{"formula": "cubic diamond (carbon)", "case": "substitutional technetium, charge 0, spin 1/2, about D2d symmetry, nucleus: C with 4 C at 1.50 to 1.56 Å, 2.59 Å from the atom with the most spin, mean of 8 alike", "xc": "PBEsol on HSE06 geometries", "A_iso(¹³C) [MHz]": 9.00, "dipolar ¹³C hyperfine coupling constant T (A∥ = a_iso + 2T) [MHz]": 1.42, "Voronoi spin population of the atom [electrons]": 0.007}